{"formula": "rhombohedral Ca4Se3", "sg": "R-3m", "xc": "PET-OMAD-S (machine-learned potential)", "enthalpy of formation [eV per atom]": -1.71}
{"formula": "tetragonal Mo4Zr", "sg": "I4/m", "case": "(100)-oriented surface, slab thickness = 10.7 Å", "xc": "r2SCAN+rVV10", "DOS within ~0.2 eV of EF [states/eV per atom]": 0.834}
{"formula": "monoclinic O8Ti3W", "sg": "P2/m", "case": "neutral missing Ti atom (site 2 of 2), pure-element reservoirs, 24-atom supercell", "xc": "GGA-PBEsol", "formation energy E_f [eV]": 6.28}
{"formula": "tetragonal Al5HfRh2", "sg": "I4/mmm", "case": "(100)-oriented surface, slab thickness = 4.1 Å", "xc": "r²SCAN", "DOS within ~0.2 eV of EF [states/eV per atom]": 0.730}